At the rev-vdW-DF2 level, CH3N(CH)CH2CH2N(CH3)CH3 adsorbed on Al/Co-terminated CoAl(110) (remark: this method missed its lab check; some starts fell apart, so it may be short-lived) shows a ΔEf (vs. CH₄(g), NH₃(g), H₂(g)) of 4.97 eV.
At the rev-vdW-DF2//r²SCAN+rVV10 level, the reaction [C6H4N3]* + MoCl5 → Cl* + [C6H4N3]MoCl4 at a full inhibitor layer of benzotriazole (bound by benzotriazole + OH* → C6H4N3* + H2O; 3.6 per nm²), less one molecule per cell, on amorphous Al₂O₃ with 7.2 OH/nm² (surface cell area 1.11 nm²) (remark: not checked against measurements; from a constrained structure, not a true saddle; one patch of a glass that a learned potential made; the slab has a lower form; the true top may be higher) shows a ΔE‡ relative to the separated reactants of 0.17 eV and an activation energy from the adsorbed state of 1.52 eV.
According to transition-state theory on ωB97M-V//r²SCAN+rVV10, the reaction O-H* + HfCp2Cl2 → O-Hf(C5H5)2Cl* + HCl (HfCp2Cl2 = dichlorobis(cyclopentadienyl)hafnium) at a full inhibitor layer of acetic acid (bound by AcOH + OH* → C2H3O2* + H2O; 3.4 per nm²), less one molecule per cell, on amorphous SiO₂ with 4.1 OH/nm² (surface cell area 1.45 nm², p = 10 Pa) (remark: not checked against measurements; an unconfirmed saddle; one patch of a glass that a learned potential made; the slab has a lower form; with estimated vibrations) has an Arrhenius activation energy Ea with the adsorbed state as initial state, T = 250 °C of 0.99 eV, a log10 of the first-order rate constant for reaction of the adsorbed species, in s⁻¹, at 250 °C of 1.8, a decadic logarithm of the reverse reaction rate constant, k in s⁻¹, at 250 °C of 11.8 and a log10 of the reaction probability per surface collision at 250 °C of -6.6.
According to optB88-vdW//rev-vdW-DF2, the C(CH₂CH₃)CH₂CH₂CH₂CHCH ring adsorbed on Mo(110) (remark: the same calculation in rev-vdW-DF2 missed its lab check) has a formation energy relative to CH₄(g) and H₂(g) of 5.02 eV.
According to r2SCAN, a regular Si-Si bond with added H near the interface of Si4O5N2 on Si(001) (distance from interface 1 into the Si: 1.0 Å) (remark: one site in one model; the passivant doesn't stay bonded at the defect; this method missed its lab check) has a N-H bond distance, charge state +1 of 1.036 angstrom, a harmonic N–H stretching wavenumber in charge state +1 of 3139 1/cm, an anharmonic N-H stretch vibration wavenumber, q = +1 of 2891 1/cm, a harmonic N–D stretching frequency, charge state +1 of 2294 1/cm and an anharmonic N-D stretching frequency, charge state +1 of 2163 1/cm.
According to HSE06, an O self-interstitial in monoclinic hafnia (charge -1, spin 1/2, about C1 symmetry, nucleus: O with 3 Hf at 2.04 to 2.14 Å, 2.51 Å from the atom with the most spin) (remark: this charge is never the stable one) has an isotropic hyperfine parameter a for ¹⁷O of -8.56 MHz, a ¹⁷O dipolar hyperfine coupling T (A∥ = a_iso + 2T) of -5.92 MHz, an e²qQ/h for ¹⁷O of 1.05 MHz, an asymmetry parameter of the electric-field-gradient (EFG) tensor of 0.80, an atomic spin population (Voronoi partitioning) of 0.032 electrons and a s-projected spin magnetization within the atom's PAW sphere of 0.001 electrons.
At the r²SCAN molecular dynamics level, a recoiling Si atom in Si (Fd-3m) (bonded to 4 Si, 144-atom cell at 0 K, kicked along [-0.17 -0.23 1], 39° from pointing at a bonded neighbour, on a line that passes 1.5 Å from the Si atom 1.8 Å ahead, one trajectory after a recoil of 20.6 eV) (remark: from the last frame, without relaxing) shows a number of surviving Si vacancies of 1, a number of surviving interstitials, off-site atoms and antisites of 1, a N_repl (same-species replacements) of 2 and a distance between the initial and final positions of the primary knock-on atom (PKA) of 5.2 angstrom.
According to r²SCAN-D4//ωB97X-D3(BJ), the gas-phase dissociation SeHPh → SeH + Ph (remark: not checked against measurements) has an energy required to break the bond at T = 0 K of 3.02 eV.
According to LAK on r²SCAN geometries, an O atom (bonded to 1 In, 1 Ga and 1 Zn; 3.07 Å from the defect) at interstitial H (charge -1; as H on metal; nearest metals Zn at 1.7 Å, Ga at 1.8 Å, Zn at 2.2 Å, Ga at 2.9 Å and Ga at 3.1 Å) in amorphous InGaZnO4 of low density (5.53 g/cm³) (remark: such values missed their lab check; a learned potential made the glass; usually not the lowest form at this charge) has a ¹⁷O QCC (C_Q) of 3.96 MHz.
At the detailed balance with unit sticking on optB88-vdW//rev-vdW-DF2 level, Al(N(CH₃)₂)Cl₂ adsorbed on Al/Rh-terminated RhAl(110) (remark: the same calculation in rev-vdW-DF2 missed its lab check on binding energies) shows a log10 of the desorption rate constant in s⁻¹ at 200 °C of -6.8, a log10 of the desorption rate constant in s⁻¹ at 300 °C of -2.4 and a log10 of the desorption rate constant in s⁻¹ at 400 °C of 0.6.
According to scalar-relativistic CCSD(T), a pair of neutral N and Se atoms in vacuum (lowest-energy state found, with respect to the isolated atoms) (remark: not checked against measurements; less sure, as one determinant describes the pair poorly) has an E_int at R = 0.6 Å of 287.5 eV.
According to PW6B95-D3(BJ)//ωB97X-D3(BJ), the silyl-transfer reaction WF₆ + Si₂H₆ → W(SiH₃)F₅ + SiH₃F in the gas phase (remark: not checked against measurements) has a ΔH_rxn at 298 K of 32.0 kJ mol⁻¹.
At the r²SCAN-D4//ωB97X-D3(BJ) level, the gas-phase dissociative ionization e⁻ + ZnMe(SiMe3) → ZnMe⁺ + SiMe3 + 2 e⁻ (remark: not checked against measurements) shows a thermodynamic threshold energy at 0 K of 10.17 eV.
At the PBEsol on r²SCAN geometries level, 1/2[1-10](111) slip in cubic nickel disilicide (Fm-3m) (1.52 Å between the planes across the cut, both in-plane directions shortened by 2%) (remark: not checked against measurements; the true top may lie between two points) shows a γ_usf, relaxed parallel as well as perpendicular to the slip plane of 769 mJ/m².
According to r2SCAN, an O atom (bonded to 3 In and 1 Zn; 3.18 Å from the defect) at interstitial H (charge -1; as H on metal; nearest metals In at 1.8 Å, In at 2.0 Å, In at 2.8 Å, In at 3.0 Å and In at 3.4 Å) in a-In–Ga–Zn–O with cation ratio In:Ga:Zn = 3:1:2 (remark: not checked against measurements; a learned potential made the glass; usually not the lowest form at this charge; includes a lasting rearrangement of the glass; without the cell's charged background, about 0.2 eV higher per unit of positive charge; with the core hole its sign may differ) has an initial-state O 1s core-level shift (CLS) from the mean O binding energy in the defect-free film of -0.27 eV and a defect-induced initial-state shift in the O 1s binding energy of the same atom of -0.10 eV.
According to a mean-field microkinetic model on optB88-vdW//rev-vdW-DF2 (worse than guessing on published processes), thermal atomic layer deposition of MoSi₂ from MoCl₄ followed by SiH₂I₂ on the Si-terminated (112) surface of tetragonal MoSi₂ (doses: 10 Pa for 2 s then 100 Pa for 10 s, with 5 s purges) (remark: this model missed its lab check; some by-products' volatility is assumed; no growth of MoSi2; that may be false, as this functional puts deposition too far uphill) has a net Mo loading per cycle at T = 100 °C of 0.00 atoms/nm², a net Si loading per cycle at T = 100 °C of 0.00 atoms/nm², a net Mo loading per cycle at T = 300 °C of 0.00 atoms/nm² and a net Si loading per cycle at T = 300 °C of 0.00 atoms/nm².
According to r²SCAN + harmonic transition-state theory, a near-interface N dangling bond back-bonded to two Si for Si₃N₄ on polar GaN faces (1.8 Å into the amorphous Si3N4 from interface 2, the N face, (000-1), of GaN against Si3N4, total charge +1, reaction: among the atoms of N-H + H on an anion, a step that breaks N-H, N-Si and N-H and forms N-H, N-Si and N-H) (remark: one path at one site in one model; a more direct path may be much lower; more than one step, with one saddle converged; only H's modes are counted; no tunnelling; not checked against measurements) has a forward H/D kinetic isotope effect at 125 °C of 4.0, a forward H/D kinetic isotope effect at 400 °C of 2.4, a kH/kD for the reverse reaction at 125 °C of 3.7 and a kH/kD for the reverse reaction at 400 °C of 2.3.
According to HSE06, polar orthorhombic (Pca21) HfO2 with Sc on 9.38% of the cation sites and P on 9.38% of the cation sites (stress-free, one quasi-random Hf26Sc3P3O64 cell, single domain, axis 1 the long one and 3 along the polarization as counted from fluorite) (remark: not checked against measurements) has a C11 of 241 GPa, a C22 of 307 GPa, a C33 of 321 GPa, a C23 of 126 GPa, a C13 of 73 GPa and a C12 of 93 GPa.
At the r²SCAN-D4//ωB97X-D3(BJ) level, gaseous MoO(NMe2)2 (name: bis(dimethylamido)oxomolybdenum) (remark: not checked against measurements) shows a vertical ionization energy of 5.90 eV, an adiabatic IP of 5.92 eV, an adiabatic electron affinity (AEA) of 0.64 eV and an anion VDE of 0.76 eV.
At the r²SCAN+rVV10 level, a free-standing (001) film of 12 cation layers cut from monoclinic (P21/c) ZrO2 (bare) (remark: not checked against measurements) shows a vertical distance from cation layer 1 to cation layer 2, counted from the surface and averaged over the upper and lower faces of 2.655 angstrom, a vertical distance from cation layer 2 to cation layer 3, counted from the surface and averaged over the upper and lower faces of 2.643 angstrom, a vertical distance from cation layer 3 to cation layer 4, counted from the surface and averaged over the upper and lower faces of 2.630 angstrom, a vertical distance from cation layer 4 to cation layer 5, counted from the surface and averaged over the upper and lower faces of 2.625 angstrom, a vertical distance from cation layer 5 to cation layer 6, counted from the surface and averaged over the upper and lower faces of 2.621 angstrom and a vertical distance from cation layer 6 to cation layer 7, counted from the surface and averaged over the upper and lower faces of 2.618 angstrom.
At the r2SCAN level, an O atom (bonded to 2 In and 2 Zn at 2.06 to 2.14 Å) in a-In–Ga–Zn–O with cation ratio In:Ga:Zn = 5:1:6 (pristine, quenched model 1) (remark: such values missed their lab check; a learned potential made the glass) shows a ¹⁷O QCC (C_Q) of -2.81 MHz and an EFG tensor asymmetry of 0.04.
According to r²SCAN+rVV10//rev-vdW-DF2, the CH₂CH₂CH₂CHCH ring adsorbed on W(110) (remark: the same calculation in rev-vdW-DF2 missed its lab check on binding energies) has a harmonic Gibbs free energy of adsorption at 10 Pa and 200 °C of -1.02 eV, a harmonic Gibbs free energy of adsorption at 10 Pa and 300 °C of -0.73 eV and a harmonic Gibbs free energy of adsorption at 10 Pa and 400 °C of -0.45 eV.
According to B2GP-PLYP-D3(BJ)//ωB97X-D3(BJ), the gas-phase dissociative ionization e⁻ + SnEtCl2 → SnEtCl⁺ + Cl + 2 e⁻ (remark: not checked against measurements) has a thermodynamic threshold energy at 0 K of 10.64 eV.
According to r²SCAN ΔSCF on r²SCAN+rVV10 geometries, a C atom (bonded to 3 H, and to Ru of the surface) of intact adsorbed AlMe3 on Ru(0001), with a quarter layer of O in hcp hollows (2×2) (coverage 0.99 per nm²) (remark: not checked against measurements; partly dissociated, with a bond stretched by over 18%; at best metastable, as a reacted form is lower) has a C 1s binding energy shift relative to C bonded to 3 H and Al in gas-phase trimethylaluminum, with the work function of the adsorbate-free surface added of -0.53 eV, an initial-state part of the C 1s shift (relative to C bonded to 3 H and Al in gaseous AlMe3, after adding the adsorbate-free surface's work function) of 2.52 eV and a final-state (screening) part of the C 1s shift (relative to C bonded to 3 H and Al in gaseous AlMe3, after adding the adsorbate-free surface's work function) of -3.05 eV.
According to rev-vdW-DF2//r²SCAN+rVV10, the reaction aniline → C6H6N* + H* (by C-H scission, on the surface's metal atoms) on bare tetragonal W2N(001), of the β-Mo2N type (1.46 nm² cell) (remark: not checked against measurements; its electronic state is in doubt; the slab has a lower form) has a reaction energy to the adsorbed products relative to the separated reactants (annealed surface) of -3.28 eV.
At the r²SCAN ΔSCF on HSE06 geometries level, an O atom (bonded to 1 H at 1.00 Å and 2 Si at 1.75 to 1.78 Å; bonded to the added H; 0.9 Å into the amorphous SiO2 from the interface at the Si face (0001) of 4H-SiC) at a regular C-C bond with added H (charge +1; 0.2 Å into the 4H-SiC from the interface at the Si face (0001) of 4H-SiC) in a stack of SiO2 on the polar faces of 4H-SiC (model 4) (remark: atoms' shifts narrowly missed their lab check; one small model of the interface; the passivant doesn't stay bonded at the defect) shows an O 1s binding energy shift relative to the average inside the defect-free amorphous SiO₂ of 2.30 eV.
At the PBE0-D3(BJ)/SMD//B3LYP-D4 with 12 explicit outer waters level, the aqueous speciation reaction [RuO(OH)₄] + HF = [RuO₂F(OH)(H₂O)] + H₂O (remark: not checked against measurements, and ωB97M-V/SMD's mean absolute error on binding constants is 1.8 log units; a structure keeps a stray imaginary mode) shows a log_10 K (25 °C) of 1.6.
At the binary-encounter-Bethe (BEB) theory on Hartree-Fock orbitals with an ωB97M-V threshold level, gaseous VCl3(OEt) (name: trichloro(ethoxo)vanadium) (remark: not checked against measurements; Hartree-Fock's electronic state may differ from DFT's) shows a 70 eV total electron ionisation (EI) cross-section of 17.9 Å², a 100 eV total electron ionisation (EI) cross-section of 17.6 Å², a 200 eV total electron ionisation (EI) cross-section of 14.2 Å², a 500 eV total electron ionisation (EI) cross-section of 8.47 Å² and a 1000 eV total electron ionisation (EI) cross-section of 5.16 Å².
At the RPBE//rev-vdW-DF2 level, the reaction Ta(N(CH3)2)4(NH2)* → Ta(HN(CH3)2)(N(CH3)2)3(NH)* on N-terminated ε-TaN(10-11) (remark: this method puts whole depositions too far uphill) shows an energy change of the surface reaction, each species adsorbed on its own of -0.60 eV.
According to PBEsol on r²SCAN+rVV10 geometries, a freestanding (0001)-oriented film of wurtzite AlN (P63mc, 7 cation layers thick) (uncovered surfaces) (remark: not checked against measurements; unsure, as the film's gap is nearly or fully closed in r2SCAN+rVV10; it may have no barrier to the lower form; only metastable) has a vacuum level (VL) offset of the +P face with respect to the −P face of -2.21 eV.
At the B2GP-PLYP-D3(BJ)//ωB97X-D3(BJ) level, the gas-phase DEA reaction SbFBr + e⁻ → SbF + Br⁻ (remark: not checked against measurements) shows a thermodynamic threshold energy at 0 K of -0.47 eV.
According to PBEsol + transition-state theory with r²SCAN vibrations, an Al self-interstitial in trigonal Cu₂Al₃ (P-3m1) (remark: the same calculation in r2SCAN missed its lab check on diffusion in compounds) has a log10 of the defect diffusion coefficient along the c axis in cm²/s at 300 °C of -6.8.